Calculations on B2 NiAl (Pm-3m) (+1.5% biaxial strain in the (001) plane) with MACE-MPA-0 (machine-learned potential) (remark: without LO-TO splitting) yield a maximum zone-center phonon frequency (no LO-TO splitting) of 268 1/cm.

Calculations on HfSn3S8 (hafnium tin sulfide) (R-3m, No. 166) (-0.5% uniaxial strain parallel to [1-100]) with PBE yield a cell volume per atom of 24.2 Å³ per atom.

With SCAN, we obtain for η-AuSn4 (Ccce) (on the lattice of CuSn4) a calculated band gap of 0.00 eV.

Calculations on sodalite-type MgO with PBE0 yield a calculated minimum vertical band gap of 5.197 eV. Measurements on MgO (Fm-3m) find a band gap of 7.8 eV (direct).

Calculations on a sheet of Sb2Te3 (-1.5% equibiaxial in-plane strain) with PBE (remark: without LO-TO splitting) yield a maximum zone-center phonon frequency (no LO-TO splitting) of 175 1/cm.

Calculations on Fe2CoNi (Cmmm) with EAM (force field) yield a cell volume per atom of 11.4 Å³ per atom.

Calculations on ScIn2GaO6 (scandium indium gallium oxide) (R3, No. 146) (-2% uniaxial strain parallel to [1-100]) with PBE yield a calculated minimum vertical band gap of 2.636 eV.

With PBE, we obtain for intermetallic ZrTi2Cd2Sn2 (Fmmm, No. 69) a heat of formation of -0.16 eV per atom.

Calculations on zinc-blende BP (F-43m) with GW (G0W0 from PBE) yield a calculated band gap of 1.96 eV. Measurements on BP (F-43m) find a band gap of 2.0 eV (298 K).

With GFN1-xTB (tight binding), we obtain for Bi8Te9 (bismuth telluride) (R-3m, No. 166) (+2.25% (0001) biaxial strain) a strain energy of 4.565 meV per atom and an average in-plane normal stress (+ tensile, − compressive) of 1.056 GPa.

Calculations on ordered Ga0.5Al0.5 (R-3m, No. 166) (-2% (0001) biaxial strain) with LDA+SOC (remark: doubtful) yield an average v_F of 14.03 10⁵ m/s.

Calculations on InGaAlP3 (indium gallium aluminum phosphide) (P3m1, No. 156) (P3m1 atomic arrangement with 33% mixed pairs) with PBE yield an a-axis lattice constant of 3.997 Å, a lattice parameter c of 19.63 Å, a volumetric mass density of 3.723 g cm⁻³ and an average nearest-neighbor distance of 2.408 Å.